Simulation summary

When GaSc2Al2N5 (C2/m) is calculated with WC (remark: doubtful: it includes the strain energy of another functional's geometry), the enthalpy of formation is -1.33 eV/atom. We ran HSE06 on a (112̄0)-oriented surface of VNiGa (P6₃/mmc) (film thickness 8.2 Å) (remark: doubtful: it includes the strain energy of another functional's geometry) and found that its specific surface energy is 1.90 J/m2. When As substituting for N (site 2 of 8) in In5Ga2AlN8 (P3m1) (1 in 24) is calculated with PBEsol+D3(BJ) (remark: doubtful: it includes the strain energy of another functional's geometry), the substitution energy E_sub is 2.05 eV. We ran LDA on a neutral Ga vacancy (site 7 of 7) in Ga7PAs6 (R3m) (42-atom cell) and found that its computed occupied-unoccupied gap is 0.000 eV.